cubic rhodium aluminide in Pm-3m (0.2 at.% excess Rh) was studied in PBEsol + dilute-defect thermodynamics (remark: the same calculation in r2SCAN missed its lab check on diffusion in compounds; a lower path may exist), where its effective activation energy at 300 °C of diffusion by the Al interstitial, formation plus migration equals 9.03 eV.

Within RPBE + dilute-defect thermodynamics, rhombohedral Al5Mo in R-3c (0.2 at.% excess Al) (remark: the same calculation in r2SCAN missed its lab check on diffusion in compounds; a lower path may exist) is found to have an effective activation energy at 300 °C of diffusion by the Al interstitial, formation plus migration (along c) of 4.52 eV and an effective activation energy at 300 °C of diffusion by the Mo interstitial, formation plus migration (along c) of 7.52 eV.